Calculated properties

A freestanding sheet of GeSb2Se4 was studied in PBEsol (remark: doubtful), where its ionization energy equals 4.82 eV.
Within PBE, Ruddlesden-Popper barium orthoplumbate (I4/mmm) (shear strain of +5.4% between the [001] and [110] directions) (remark: doubtful) is found to have a static dielectric constant of 41.0.
LiPtIn2 (Fm-3m) was studied in PET-MAD-S 1.6 (machine-learned potential), where its volume equals 17.5 Å³ per atom.
Within MACE-MPA-0+D3(BJ) (machine-learned potential), InGa2AlO6 (Cm) (under an applied pressure of 9 GPa) is found to have a volume of 10.1 Å³ per atom.